First-principles data

Calculations on the gas-phase reaction SiHMe(OEt)2 + HF → SiHMeF(OEt) + EtOH with ωB97M-V//PBE0-D3(BJ) (remark: not checked against measurements) yield an enthalpy change of the reaction at 298 K of -41.1 kJ/mol, a reaction free energy at 298 K and 1 bar of -51 kJ/mol, a reaction free energy at 500 K and 1 bar of -58 kJ/mol and a reaction free energy at 700 K and 1 bar of -65 kJ/mol. Calculations on the exchange reaction ReCl$_5$(g) + Si$_2$H$_6$(g) → ReHCl$_4$(g) + SiH$_3$SiH$_2$Cl(g) with CCSD(T)//ωB97X-D3(BJ) (remark: not checked against measurements; strong spin-orbit coupling is left out) yield a ΔH of reaction at 298 K of -23.4 kJ/mol. With ωB97M(2)//PBE0-D3(BJ), we obtain for the gas-phase reaction Ta(OEt)5 + NH3 → Ta(NH2)(OEt)4 + EtOH (remark: not checked against measurements) an enthalpy change of the reaction at 298 K of 52.1 kJ/mol. Calculations on the gas-phase reaction ZnCl(OMe) → ZnHCl + HCHO with CCSD(T)//PBE0-D3(BJ) (remark: not checked against measurements) yield an enthalpy change of the reaction at 298 K of 103.4 kJ/mol. With ωB97M-V//ωB97X-D3(BJ), we obtain for the gas-phase oxidative addition Mo(CH2CHCH2)Cp(CO) + CH3OH → MoH(CH2CHCH2)(CH3O)Cp(CO) (remark: this method missed its lab check on transition metals' reaction enthalpies) a ΔH of reaction at 298 K of -51.5 kJ/mol, a Gibbs free energy change for the reaction at 100 °C and 1 bar of 17.9 kJ/mol, a Gibbs free energy change for the reaction at 200 °C and 1 bar of 36.4 kJ/mol, a Gibbs free energy change for the reaction at 300 °C and 1 bar of 54.7 kJ/mol and a Gibbs free energy change for the reaction at 400 °C and 1 bar of 72.8 kJ/mol. Calculations on the reaction CuI(g) + Si$_2$H$_6$(g) → Cu(SiH$_3$)(g) + SiH$_3$I(g) with ωB97M-V//ωB97X-D3(BJ) (remark: not checked against measurements) yield a ΔH of reaction at 298 K of 27.6 kJ/mol, a Gibbs free energy change for the reaction at 100 °C and 1 bar of 25.1 kJ/mol, a Gibbs free energy change for the reaction at 200 °C and 1 bar of 24.5 kJ/mol, a Gibbs free energy change for the reaction at 300 °C and 1 bar of 23.9 kJ/mol and a Gibbs free energy change for the reaction at 400 °C and 1 bar of 23.5 kJ/mol. Calculations on the gas-phase reaction Te(NMe2)2 + NH3 → Te(NH2)(NMe2) + HNMe2 with ωB97M-V//PBE0-D3(BJ) (remark: not checked against measurements) yield an enthalpy change of the reaction at 298 K of 9.5 kJ/mol, a reaction free energy at 298 K and 1 bar of 1 kJ/mol, a reaction free energy at 500 K and 1 bar of -5 kJ/mol and a reaction free energy at 700 K and 1 bar of -12 kJ/mol. With PBE0-D3(BJ), we obtain for the gas-phase reaction PH2(iBu) → PH3 + Me2C=CH2 (remark: not checked against measurements) an enthalpy change of the reaction at 298 K of 88.4 kJ/mol and an entropy of reaction at 298 K and 1 bar of 148 J/(mol K).